First-principles data

formula, system, method, remark, lower limit of log10 of the uptake rate on Cl-terminated Si over that on SiO2 (150 °C), lower limit of log10 of the uptake rate on Cl-terminated Si over that on SiO2 (250 °C), lower limit of log10 of the uptake rate on Cl-terminated Si over that on SiO2 (350 °C), upper limit of log10 of the uptake rate on Cl-terminated Si over that on SiO2 (150 °C), upper limit of log10 of the uptake rate on Cl-terminated Si over that on SiO2 (250 °C), upper limit of log10 of the uptake rate on Cl-terminated Si over that on SiO2 (350 °C)
"(100)-oriented Si substrate (2×1, every dimer atom bonded to one Cl) relative to an amorphous SiO2 substrate (4.1 OH/nm²)", "initial uptake of tetrakis(ethylmethylamido)hafnium with no inhibitor, under 10 Pa of precursor", transition-state theory on rev-vdW-DF2//r2SCAN+rVV10 (no better than guessing on published processes), "this method missed its lab check on sticking probabilities; first steps on ideal surfaces, not a film's selectivity; one patch of a glass that a learned potential made; the limits are for a further step that takes 1 s or no time; the slab has a lower form; this approach missed its lab check on selectivity; uptake on Cl-terminated Si is rough; uptake on SiO2 may be too high", -41.7, -38.0, -35.7, -17.9, -16.2, -15.0